CdP2 in P-3m1
functional: r²SCAN+D4
net magnetization: 0.00 μB/atom

Cs2NaInBi2 in Ibam, orthorhombic
functional: r²SCAN+rVV10
net magnetization: 0.00 μB/atom

Ti3C2 in R-3m, rhombohedral
functional: DFT-r2SCAN
net magnetization: 0.00 μB/atom

Pb4Bi in R-3m, rhombohedral
functional: DFT-r2SCAN
net magnetization: 0.00 μB/atom

L12 Ni3Pt in Pm-3m, cubic
functional: DFT-r2SCAN
net magnetization: 0.71 μB/atom
experiment: saturation moment per atom 0.38 μB (Cu3Au type (L1_2), ordered, annealed, ordered; extrapolated to 0 K)

huntite-type YAl3(BO3)4
functional: r²SCANh
net magnetization: 0.00 μB/atom

Cd2Mn3O8 in C2/m
functional: r²SCAN+U
remark: the magnetic order is undecided
net magnetization: 0.69 μB/atom

Li2ZrF6 in P-31m
functional: rev-vdW-DF2
net magnetization: 0.00 μB/atom